Calculated properties

With r²SCAN+rVV10, we obtain for a free-standing (-111) film of 6 cation layers cut from monoclinic (P21/c) ZrO2 (bare, doped with 1 N for O and 1 F for O per 44 Å² cell, dopants in the second cation layer) (remark: not checked against measurements) a mean number of cations bound to F of 3, a mean F–ligand bond length of 2.200 Å, a mean Bader charge q_B of fluorine of -0.80 e, a mean number of cations bound to N of 4, a mean N–ligand bond length of 2.150 Å and a mean Bader charge q_B of nitrogen of -1.68 e.
With r²SCAN+rVV10, we obtain for I41/amd TiO₂ (anatase) as a freestanding (101) slab 6 cation layers thick (2×1 cell, bare, doped with 1 N for O and 1 F for O per 39 Å² cell, dopants in the middle layers) (remark: not checked against measurements) a mean number of cations bound to F of 3, a mean F–ligand bond length of 2.080 Å, a mean Bader charge q_B of fluorine of -0.78 e, a mean number of cations bound to N of 3, a mean N–ligand bond length of 1.870 Å and a mean Bader charge q_B of nitrogen of -1.32 e.